Computed values

- α-cristobalite SiO2(101) with 4.9 single silanols per nm², reaction O-Si(SiCl3)Cl(OH)* + H2O → O-Si(SiCl3)(OH)2* + HCl (co-reactant's ligand exchange; following O-H* + Si2Cl6 → O-Si(SiCl3)Cl2* + HCl and then O-Si(SiCl3)Cl2* + H2O → O-Si(SiCl3)Cl(OH)* + HCl; the grafted Si is bonded to one O of the surface; SiCl3 = trichlorosilyl), 1.63 nm² cell: rev-vdW-DF2//r2SCAN+rVV10 (remark: not checked against measurements) reactant adsorption energy (negative if bound) -0.73 eV, reaction energy with reactants and products at infinite separation -0.05 eV, E_rxn at the preferred site among those considered (non-interacting reactants to non-interacting products) -0.10 eV, energy of the adsorbed products relative to the separated reactants, prior to desorption -0.40 eV, E_des of the gas-phase product 0.35 eV
- clean Ge(001)-2×1, reaction PH2C(CH3)3(g) → PHC(CH3)3* + H* (dissociative adsorption) at neighbouring atoms of two dimers in one row (bare Ge and bare Ge), 2.56 nm² cell: rev-vdW-DF2//r2SCAN+rVV10 (remark: not checked against measurements) adsorption energy before reaction (negative if bound) -1.24 eV, reaction energy relative to the separated reactants -1.09 eV
- (0001) surface of β-Si3N4 terminated by OH (6.0 nm⁻²) and NH (6.0 nm⁻²), etch step (*N)2(*NH)SiF + HCl(g) → (*N)(*NH)SiClF + *NH (HCl breaking the Si-N back bond (to *N)), cell area 1.50 nm²: HSE06-D3(BJ)//r2SCAN+rVV10 with a ωB97M-V cluster correction (remark: not checked against measurements; the surface is metastable, as it has a lower form) reactant adsorption energy (negative if bound) -0.35 eV
- Si(111) with a monolayer of F (one on each outermost Si atom), etch step Cl2(g) → Cl (on a further Si) + Cl (on a further Si), with the surface's Si-Si and Si-Si parted, and Si-F formed (the first reaction of Cl2 near the Si-Si back bond of (*Si)SiF3; once the site has reacted with 2 F2), cell area 1.15 nm²: r2SCAN+rVV10 (remark: not checked against measurements; an adsorbed atom starts beneath the surface) reactant adsorption energy (negative if bound) -0.22 eV